First-principles data

compound	case	functional	result
gaseous MoCl3(OtBu)	name: (tert-butoxo)trichloromolybdenum	ωB97X-D3(BJ)	distance from the Mo centre to the nearest ligand Cl atom 2.243 Å; longest Mo–Cl distance from the central atom to a ligand 2.257 Å; Mo-O internuclear distance 1.823 Å; smallest chlorine–molybdenum–chlorine angle 103 °; largest ∠Cl–Mo–Cl 110 °; smallest angle subtended at molybdenum by its chlorine and oxygen neighbours 107 °
gaseous MoCl4(PMe3)2	name: tetrachlorobis(trimethylphosphine)molybdenum	ωB97X-D3(BJ)	distance from the Mo centre to the nearest ligand Cl atom 2.327 Å; longest Mo–Cl distance from the central atom to a ligand 2.340 Å; centre-to-ligand Mo–P distance 2.511 Å; smallest chlorine–molybdenum–chlorine angle 90 °; largest ∠Cl–Mo–Cl 179 °; smallest angle subtended at molybdenum by its chlorine and phosphorus neighbours 86 °
gaseous MoCl5(NH2)⁺	doublet, rearranged, cation of: amidopentachloromolybdenum	ωB97X-D3(BJ)	smallest Mo–Cl separation 2.185 Å; Mo-N internuclear distance 1.849 Å